Simulation summary

[DFT-r2SCAN] In₂Mg₃Sr₂ (space group C2/m): In NQCC (absolute value) = 161 MHz, highest nuclear quadrupole resonance frequency of indium = 26.8 MHz
[DFT-r2SCAN] K₂PdI₆O₁₈ (space group R3̄): I NQCC (absolute value) = 927 MHz, highest nuclear quadrupole resonance frequency of iodine = 273 MHz